DFT results

trigonal Cu$_{2}$MgI$_{4}$ (P$\bar{3}$m1, #164) | r2SCAN+rVV10 | bulk modulus 22 GPa
rhombohedral Pr$_{5}$Th$_{3}$N$_{8}$ (R$\bar{3}$m, #166) | r²SCAN | bulk modulus 157 GPa
L12 ZrRh$_{3}$ (Pm$\bar{3}$m, #221) | r²SCAN | bulk modulus 230 GPa
orthorhombic GaRhSe$_{3}$ (Pnma, #62) | r²SCAN | bulk modulus 37 GPa
monoclinic Mn$_{2}$FeNiAl$_{4}$ (C2/m, #12) | r²SCAN | bulk modulus 119 GPa
Ru8GeSi7 (Pm-3m) | r²SCAN | bulk modulus 275 GPa
BiAsO3 (P21/c) | r2SCAN+rVV10 | bulk modulus 39 GPa
monoclinic Ba$_{4}$MgAu$_{5}$ (P2$_{1}$/m, #11) | r²SCAN | bulk modulus 36 GPa
Pt2AgAu3 (Amm2) | r²SCAN | bulk modulus 174 GPa
trigonal Al$_{3}$TiMo$_{6}$N$_{12}$ (P312, #149) | r²SCAN | bulk modulus 286 GPa
orthorhombic KPtBi (Cmcm, #63) | r2SCAN+rVV10 | bulk modulus 28 GPa
monoclinic CuSn$_{2}$Sb$_{3}$ (Cc, #9) | r2SCAN+rVV10 | bulk modulus 52 GPa
hexagonal Nb$_{7}$Ru$_{6}$B$_{8}$ (P6/m, #175) | r²SCAN | bulk modulus 291 GPa
tetragonal Hf$_{4}$AgHg (P4/mmm, #123) | r2SCAN+rVV10 | bulk modulus 126 GPa
cubic Nb$_{3}$Cr$_{3}$N (Fd$\bar{3}$m, #227) | r²SCAN | bulk modulus 214 GPa
HgZnSe2 (Pna21) | r2SCAN+rVV10 | bulk modulus 60 GPa
monoclinic Rb$_{4}$NaTiWO$_{3}$F$_{9}$ (Pm, #6) | r²SCAN | bulk modulus 32 GPa
monoclinic Sc$_{15}$Ru$_{8}$OsPt$_{7}$Si (Cm, #8) | PBEsol | bulk modulus 168 GPa
trigonal Na$_{2}$Li$_{7}$Mg$_{3}$Au$_{6}$In$_{3}$Sn$_{3}$ (P3m1, #156) | r2SCAN+rVV10 | bulk modulus 60 GPa
tetragonal Nd$_{2}$MgGe$_{2}$ (P4/mbm, #127) | r²SCAN | bulk modulus 71 GPa
sulvanite-type Cu$_{3}$TaTe$_{4}$ | r2SCAN+rVV10 | bulk modulus 38 GPa
trigonal Pd$_{2}$Tl$_{2}$In (P$\bar{3}$m1, #164) | r²SCAN | bulk modulus 78 GPa
orthorhombic TaNb$_{2}$B$_{4}$ (Immm, #71) | r²SCAN | bulk modulus 291 GPa
Bi10Se3 (R-3m) | r2SCAN+rVV10 | bulk modulus 34 GPa
hexagonal Re$_{4}$IrN (P$\bar{6}$m2, #187) | r²SCAN | bulk modulus 403 GPa
cubic Th$_{4}$Ru$_{3}$ (I$\bar{4}$3d, #220) | r²SCAN | bulk modulus 97 GPa
MgHgSi2P4 (I-4) | r²SCAN | bulk modulus 82 GPa
perovskite DyGaO$_{3}$ | r²SCAN | bulk modulus 205 GPa
trigonal Zr$_{8}$Rh$_{4}$B$_{19}$ (P$\bar{3}$m1, #164) | r²SCAN | bulk modulus 240 GPa
CsK3LaBi3S8 (R-3m) | r²SCAN | bulk modulus 41 GPa
MgAl4Sb5 (I-4) | r²SCAN | bulk modulus 50 GPa
orthorhombic CdPd$_{2}$Te$_{6}$ (Pbca, #61) | r2SCAN+rVV10 | bulk modulus 64 GPa